DFT results

Within r2SCAN+U+rVV10, VF4 (space group P21/c) is found to have a pressure derivative of the highest mode frequency of 1.9 cm-1/GPa, a mode gamma of the highest-energy phonon of 0.06, a lowest mode Grüneisen constant from 50 cm-1 upwards of 0.03 and a modulus of volume elasticity of 25 GPa.
Tl3TaSe4 (space group I-43m) was studied in r2SCAN+rVV10, where its mean atomic volume equals 30.5 Å^3/atom.
Within r2SCAN+rVV10, GeAsP (space group C2) (at 300 K) is found to have a cubic-to-harmonic force ratio in percent at classical thermal displacements of 16, a four-phonon scattering as a percentage of all scattering of heat-carrying phonons of 6 and a percentage of lattice thermal conductivity from wave-like tunnelling of 0.00.
Within r2SCAN, TlBS3 (space group P21/c) is found to have a per-axis rms displacement of Tl atoms from equilibrium at 0 K of 0.053 angstrom, a per-axis rms displacement of B atoms from equilibrium at 0 K of 0.061 angstrom and a per-axis rms displacement of S atoms from equilibrium at 0 K of 0.058 angstrom.
orthorhombic AgAlO2 was studied in r2SCAN + spin-orbit coupling (remark: The undoped crystal's own electrons and holes change the coefficient by 10 μV/K or more up to 10¹⁸ per cm³ at 900 K, and the second set's often at heavier doping and lower temperature too. Those values hang on the gap, and on giving electrons and holes the same relaxation time. r2SCAN usually makes a gap too narrow. HSE06 gives these bands a gap of 2.35 eV), where its undoped electrical conductivity over relaxation time at 900 K equals 0.0078 ×10¹⁸ per Ω m s.
Within HSE06 + spin-orbit coupling, holes in C2H6BiN9OS (space group P-1) is found to have a Seebeck coefficient α for a doping density of 1e+18/cm³ at room temperature of 651 uV/K, a Seebeck coefficient α for a doping density of 1e+19/cm³ at room temperature of 453 uV/K, a Seebeck coefficient α for a doping density of 1e+20/cm³ at room temperature of 256 uV/K and a Seebeck coefficient α for a doping density of 1e+21/cm³ at room temperature of 76 uV/K.
AgCoF6 (space group P-1) was studied in r2SCAN+U+rVV10, where its first-neighbor distance r(Co–F) equals 1.77 angstrom and its first-neighbor distance r(Ag–F) equals 1.94 angstrom.
Within r2SCAN, tetragonal KN3 is found to have a static k value of 5.2. In experiments on it, the static permittivity is 6.9.
Mg3FeO4 (space group P21/m) was studied in r2SCAN+U, where its heat capacity per unit mass at constant volume and 298 K equals 0.790 J/(g K).
Within r2SCAN + spin-orbit coupling, mobile holes (h⁺) in ordered Hg0.75Cd0.25Te (space group Pmn21) (remark: The undoped crystal's own electrons and holes change the coefficient by 10 μV/K or more up to 10¹⁹ per cm³ at 300 K, up to 10¹⁹ at 600 K and up to 10²⁰ at 900 K, and the second set's often at heavier doping and lower temperature too. Those values, of which some even have their sign reversed, hang on the gap, and on giving electrons and holes the same relaxation time. r2SCAN can close a real gap) is found to have a Seebeck coefficient α for a doping density of 1e+18/cm³ at room temperature of -43 uV/K, a Seebeck coefficient α for a doping density of 1e+19/cm³ at room temperature of 157 uV/K, a Seebeck coefficient α for a doping density of 1e+20/cm³ at room temperature of 96 uV/K and a Seebeck coefficient α for a doping density of 1e+21/cm³ at room temperature of 22 uV/K.
Within r2SCAN, Gd2S3-type Sc2O3 (at a temperature of 300 K) is found to have a cubic-to-harmonic force ratio in percent at classical thermal displacements of 12, a four-phonon scattering as a percentage of all scattering of heat-carrying phonons of 17 and a percentage of lattice thermal conductivity from wave-like tunnelling of 21.
Li2CeN2 (space group P-3m1) was studied in r2SCAN, where its per-axis rms displacement of Li atoms from equilibrium at 298 K equals 0.118 angstrom, its per-axis rms displacement of Ce atoms from equilibrium at 298 K equals 0.065 angstrom and its per-axis rms displacement of N atoms from equilibrium at 298 K equals 0.082 angstrom.